{"compound": "AgVF6", "space_group": "C2/m", "method": "DFT (PBEsol)", "remark": "doubtful", "CBM effective mass [mₑ]": 2.96}
{"compound": "Pb4Cd2S3Se3", "space_group": "C2/m", "method": "r2SCAN meta-GGA", "remark": "doubtful", "CBM effective mass [mₑ]": 0.19}
{"compound": "Ca2AgAlS4", "space_group": "I-42m", "method": "v2-sregTM", "CBM effective mass [mₑ]": 0.29}
{"compound": "PbAt2", "space_group": "P63mc", "method": "mTASK", "CBM effective mass [mₑ]": 0.30}
{"compound": "LaAlS2", "space_group": "P21/m", "method": "r2SCAN meta-GGA", "CBM effective mass [mₑ]": 0.45}
{"compound": "Sc2ZnO4", "space_group": "R3m", "method": "DFT (PBEsol)", "CBM effective mass [mₑ]": 0.80}
{"compound": "Pb2SnSTe2", "space_group": "P-3m1", "method": "EV93", "CBM effective mass [mₑ]": 0.16}
{"compound": "MgCdZnTe3", "space_group": "R3m", "method": "LMBJ", "CBM effective mass [mₑ]": 0.19}